Simulation summary

Task: estimate the harmonic transition-state theory on r²SCAN+rVV10//rev-vdW-DF2 result for the Mo(110) surface reaction step MoO2Cl2(s) + Si(CH3)3(s) → MoO2Cl(s) + SiCl(CH3)3(s), with (s) denoting an adsorbed surface species (remark: the same calculation in rev-vdW-DF2 missed its lab check on barriers).
Answer: log10(kf/s⁻¹) at 200 °C, per site at unit coverages -13.0, log10(kf/s⁻¹) at 300 °C, per site at unit coverages -8.1, log10(kf/s⁻¹) at 400 °C, per site at unit coverages -4.7 and common logarithm of the rate constant of the back reaction in s⁻¹ per site, at 300 °C and unit coverages 2.8

Task: estimate the transition-state theory on optB88-vdW//r²SCAN+rVV10 result for MoO2Cl2 adsorbed on a full inhibitor layer of butylphosphonic acid (bound by BuPO3H2 + OH* → PC4H10O3* + H2O; 3.4 per nm²), less one molecule per cell, on amorphous SiO2 with 4.1 OH per 100 Å² of surface (1.45 nm² periodic slab, gas held at 10 Pa) (remark: not checked against measurements; one patch of a glass that a learned potential made; the slab has a lower form; with estimated vibrations).
Answer: log10(equilibrium coverage) of the molecularly adsorbed species at 400 °C, as a fraction of sites and with reactions neglected -4.3

Q: What does harmonic transition-state theory on RPBE//rev-vdW-DF2 give for the dissociation of adsorbed CH3OH into adsorbed CH3O and H on CH2CHCH2-precovered Rh(111) (3.0 CH2CHCH2 per nm²) (surface cell area 1.01 nm²)?
A: The common logarithm of the rate constant of the back reaction in s⁻¹ per site, at 300 °C and unit coverages is 7.8.

Q: What does LC-ωPBE-D3(BJ)/SMD//B3LYP-D4 with no outer waters give for the aqueous conversion of [Ti(OH)4(H2O)2] (distorted octahedral, singlet) to [Ti(OH)4] (tetrahedral, singlet) (reaction balanced with liquid water) (remark: not checked against measurements)?
A: The ΔG⦵ at 25 °C is -33.4 kJ/mol.

Task: estimate the DFT-PBEsol result for N_i migration in MnP-type nickel monosilicide (path: the lowest for long-range travel along one line) (remark: a rival form or path lies close; not checked against measurements).
Answer: lowest eigenvalue of the saddle-point elastic dipole tensor relative to the orientation-averaged ground state (positive for lattice expansion) -6.5 eV, middle eigenvalue of ΔP = P_saddle − ⟨P_ground state⟩, with ⟨ ⟩ the average over orientations (positive for lattice expansion) 0.6 eV and largest principal value of the saddle-point elastic dipole tensor relative to the orientationally averaged ground-state dipole tensor (positive for lattice expansion) 11.0 eV

Q: What does B2GP-PLYP-D3(BJ)//ωB97X-D3(BJ) give for gaseous SnCl2(NH2)2 (name: diamidodichlorotin) (remark: not checked against measurements)?
A: The vertical IE is 10.34 eV, the adiabatic IP is 9.27 eV, the EA_v is 0.19 eV, the electron affinity E(optimized neutral) − E(optimized anion) is 1.56 eV and the vertical photodetachment energy of the anion is 2.95 eV.

Task: estimate the LAK on r²SCAN geometries result for a Ga atom (neighbours O at 1.80, 1.83 and 1.90 Å; H at 1.58 Å; nearest metal In at 2.95 Å; 1.58 Å from the defect) at an O vacancy holding one H (charge +1; as H on metal; the missing O was bonded to 2 In and 1 Ga; nearest metals Ga at 1.9 Å, In at 2.1 Å, In at 2.5 Å, Ga at 3.5 Å and In at 3.5 Å) in amorphous InGaZnO4 (cooled at 270 K/ps) (remark: such values missed their lab check; a learned potential made the glass).
Answer: C_Q (e²qQ/h) of ⁷¹Ga 25.5 MHz and electric-field-gradient (EFG) asymmetry η 0.39

Task: estimate the r²SCAN-D4//ωB97X-D3(BJ) result for gaseous Mo(NH2) (name: amidomolybdenum) (remark: not checked against measurements; a structure keeps a stray imaginary mode).
Answer: vertical IE 6.83 eV, adiabatic IP 6.78 eV, EA_v 0.34 eV and electron affinity E(optimized neutral) − E(optimized anion) 0.40 eV